First-principles data

crystal	space group	theory	remark	excess enthalpy over a mechanical mixture of R3̄ Rb₂ScAgF₆ and R3̄ Cs₂ScAgF₆ [meV/atom]
rhombohedral CsRbScAgF₆	R3	SevenNet-l3i5 (machine-learned potential)	doubtful: the cell and its end members may not have kept one structure	2.037